First-principles data

Ti3Ta3Al2C4 (No. 164) (-1.6% biaxial strain in the (11-20) plane) was studied in optB88-vdW, where its density of states within about 0.4 eV of the Fermi level equals 0.291 states/eV per atom. ordered Ta0.25Nb0.75O2 (No. 47) (+1.5% biaxial strain in the (001) plane, other dimensions held) was studied in r2SCAN meta-GGA, where its density of states within about 0.4 eV of the Fermi level equals 0.459 states/eV per atom, its energy relative to the unstrained cell equals 9.881 meV/atom and its mean in-plane stress, positive in tension equals 8.841 GPa. WS3 (tungsten(VI) sulfide) (No. 191) (at 8 GPa) was studied in r2SCAN meta-GGA, where its density of states within about 0.4 eV of the Fermi level equals 0.486 states/eV per atom. WSb2 (Fdd2) was studied in DFT (PBE), where its density of states within about 0.4 eV of the Fermi level equals 0.616 states/eV per atom. Ba2FeNbO6 (barium ferroniobate) (No. 123) (P4/mmm order with 67% unlike pairs) was studied in DFT (PBEsol), where its density of states within about 0.4 eV of the Fermi level equals 0.211 states/eV per atom, its spin polarisation near the Fermi level equals -39.84 %, its largest spin moment on one atom equals 3.561 μB and its energy relative to the P4/mmm order with 33% unlike pairs equals 4.025 meV/atom. Within DFT (PBEsol), Pb6C5Ge (P3m1) (at 4.5 GPa) (remark: doubtful) is found to have a density of states within about 0.4 eV of the Fermi level of 0.194 states/eV per atom. SnGe2Sb2Te6 (No. 160) was studied in rSCAN, where its density of states within about 0.4 eV of the Fermi level equals 0.225 states/eV per atom. Within DFT (PBE), ZnMn2Te4 (No. 227) (+1.6% biaxial strain in the (110) plane) is found to have a density of states within about 0.4 eV of the Fermi level of 0.467 states/eV per atom, a spin polarisation near the Fermi level of 47.81 %, a largest spin moment on one atom of 3.715 μB, an energy relative to the unstrained cell of 2.855 meV/atom and a mean in-plane stress, positive in tension of 1.181 GPa. CoNi3Si8 (No. 47) (+3.38% shear strain between [001] and [100]) was studied in DFT (PBE), where its density of states within about 0.4 eV of the Fermi level equals 0.182 states/eV per atom. VNb2TaO8 (No. 10) was studied in DFT (PBEsol), where its density of states within about 0.4 eV of the Fermi level equals 0.461 states/eV per atom, its spin polarisation near the Fermi level equals 32.30 % and its largest spin moment on one atom equals 1.744 μB. ordered TiGe0.25Si1.75 (No. 5) (+1.5% uniaxial strain along [001]) was studied in rev-vdW-DF2, where its density of states within about 0.4 eV of the Fermi level equals 0.362 states/eV per atom. MgNi4S8 (No. 166) was studied in DFT (PBE) (remark: doubtful), where its density of states within about 0.4 eV of the Fermi level equals 0.496 states/eV per atom. Li4NbAg3O8 (No. 12) was studied in r2SCAN meta-GGA, where its density of states within about 0.4 eV of the Fermi level equals 0.292 states/eV per atom. Sr3Fe2O5I2 (No. 139) was studied in PBE+D3(BJ), where its density of states within about 0.4 eV of the Fermi level equals 0.340 states/eV per atom, its spin polarisation near the Fermi level equals -24.29 % and its largest spin moment on one atom equals 3.296 μB. LiFe6Ga4 (R-3m) (-3% biaxial strain in the (0001) plane) was studied in DFT (PBE), where its density of states within about 0.4 eV of the Fermi level equals 0.519 states/eV per atom, its spin polarisation near the Fermi level equals -31.28 % and its largest spin moment on one atom equals 2.043 μB. RuCo4Si10 (C2/m) (at 8 GPa) was studied in WC, where its density of states within about 0.4 eV of the Fermi level equals 0.286 states/eV per atom. Within DFT (PBE), Co3Ni3P2As4 (No. 8) (+1.6% biaxial strain in the (010) plane) is found to have a density of states within about 0.4 eV of the Fermi level of 0.483 states/eV per atom. Within AM05, orthorhombic PdS2 (Pbca) is found to have a density of states within about 0.4 eV of the Fermi level of 0.176 states/eV per atom. Within AM05, ordered NaMnP0.5As0.5 (No. 99) (no spin) is found to have a density of states within about 0.4 eV of the Fermi level of 0.958 states/eV per atom. ordered Hf0.75Ti0.25N (No. 11) (-2.4% biaxial strain in the (100) plane) was studied in DFT (PBE), where its density of states within about 0.4 eV of the Fermi level equals 0.314 states/eV per atom. Within DFT (PBE), Mo4CP2 (No. 189) is found to have a density of states within about 0.4 eV of the Fermi level of 0.628 states/eV per atom. Mo3ReS8 (No. 25) (-2% biaxial strain in the (010) plane) was studied in PBE+D3(BJ), where its density of states within about 0.4 eV of the Fermi level equals 0.224 states/eV per atom, its energy relative to the unstrained cell equals 10.48 meV/atom and its mean in-plane stress, positive in tension equals -5.121 GPa. Hf2NbN3 (No. 139) was studied in DFT (PBEsol) (remark: doubtful), where its density of states within about 0.4 eV of the Fermi level equals 0.364 states/eV per atom. Sn7C3Ge4 (R3m) was studied in vdW-DF-C09, where its density of states within about 0.4 eV of the Fermi level equals 0.132 states/eV per atom.